Simulation summary

crystal, symmetry, system, theory, remark, magnetic moment per atom [μB per atom]
MgLa2P2, -, "(100)-oriented film, about 12 Å thick, orientation given in the ordered crystal's axes, with samarium in place of the outermost lanthanum", HSE06, -, 0.9
Ti5Ga3, I4/mcm, "(101) surface plane, film thickness 4.4 Å", HSE06, -, 0.7
La3FeAl3Si2, P-62m, "(10-10) surface plane, film thickness 6.1 Å", r2SCAN+rVV10, -, 0.3
Li2MgCoF6, R3, -, CAM-B3LYP, -, 0.3
YbCr2Si2, I4/mmm, -, LDA, 4f moments left out, 0.0
Mg2NiBr6, C2/m, -, HSE06+D3, -, 0.2
Fe5Ir, P4/mmm, "(101) surface plane, film thickness 10.7 Å", r²SCAN, -, 2.6
In2V2O7, C2/m, "(110) surface plane, film thickness 5.1 Å", vdW-DF-cx, -, 0.0
Sr2IrO3, -, "(100) film, about 7 Å thick (on the ordered crystal's own axes), with Co for the outermost Ir", PBEsol, doubtful, 0.1
W2VSnS8, Imm2, -, HSEsol, -, 0.1
K2NaCrH6, Fm-3m, "(110) surface plane, film thickness 8.5 Å", GAM, -, 0.3
double perovskite Sr2CuWO6, -, "(100) surface plane, film thickness 8.0 Å", LDA, -, 0.0
WCo3, Pmmn, "(100) surface plane, film thickness 6.1 Å", r²SCAN, -, 0.6
Co, P6/mmm, "(0001) surface, 3.2 Å film", HSE06, "doubtful: the cells may be in different spin or electronic states, so their differences needn't come from the stated change", 1.9
KEuPdO3, C2/m, "(100) surface, 18.9 Å film", HISS, -, 1.0
CoPt2, P-62m, "(10-10) surface plane, film thickness 12.6 Å", HSE06, -, 1.0
Mg2NiO3, P-3m1, -, r2SCAN+rVV10, -, 0.3
Co2Cu3Al2, R3m, "(11-20) surface plane, film thickness 3.9 Å", r²SCAN, -, 0.6
Ti2TaNb3Mn6, I4mm, -, GAM, doubtful, 0.1
MnNi2, I41/amd, "(001) surface plane, film thickness 16.2 Å", r²SCAN, -, 1.7
CaCdFe2Ge4O12, C2, -, r²SCAN, -, 0.4
RuNi3Cu2, P3m1, -, BEEF-vdW, -, 0.2
Sc3CoCu2, Cmmm, "(010) surface plane, film thickness 6.7 Å", HSE06, -, 0.0
Ca2CoWO6, Fm-3m, -, r²SCAN, -, 0.3